* Zn3BeTe4 [I-42m], Be on Zn's site, site 4d at 0 0.5 0.25, in the growth that favours it most: r²SCAN+rVV10 with HSE06 band edges formation energy with the Fermi level at midgap 0.04 eV
* monoclinic Ni$_5$Ge$_3$(131) surface [C2/c, No. 15], Ni$_{10}$Ge$_6$-terminated, with Ge beneath: r²SCAN directionally averaged tensile surface stress 2.8 N/m
* cubic Cd$_3$HgS$_4$ [P$\bar{4}$3m, No. 215], Cd self-interstitial (Cd$_\text{i}$): r²SCAN+rVV10 with HSE06 band edges (remark: further charges may be stable) (+1/+2) level relative to the valence band maximum 1.61 eV, (+1/+2) level's depth below the conduction band minimum 0.06 eV, (0/+1) level relative to the valence band maximum 1.65 eV, (0/+1) level's depth below the conduction band minimum 0.01 eV
* cadmium(II) telluride, Ga–Cl defect pair (Ga$_\text{Cd}$–Cl$_\text{Te}$): r²SCAN E$_{bind}$ for Cl$_\text{Te}$ (q = +1) + Ga$_\text{Cd}$ (q = +1) → (Cl$_\text{Te}$–Ga$_\text{Cd}$) (q = +2) (> 0 is attractive) -0.46 eV
* Cu2CdGeTeSe3 [Cm], (20-1) surface, ending in Te over 2 Cu: r²SCAN+rVV10 E$_{vac}$ − E$_F$ 5.45 eV
* orthorhombic LaSeCl(001) surface [Pnma, No. 62], Cl-terminated, with La beneath, from the bulk band edges: HSE06 electron affinity (EA) 3.64 eV
* hexagonal magnesium carbodiimide [P6$_3$/mmc, No. 194], N-site vacancy (V$_\text{N}$), Δμ at the growth limit of lowest defect ΔH$_f$: r²SCAN with HSE06 band edges formation energy with the Fermi level at midgap 1.44 eV
* orthorhombic AlSr$_3$P$_3$ [Cmce, No. 64], C atom occupying a P lattice site (C$_\text{P}$), 8f site, fractional coordinates 0, 0.21, 0.4: HSE06 (-1/0) level relative to the valence band maximum 0.71 eV, (-1/0) level's depth below the conduction band minimum 1.09 eV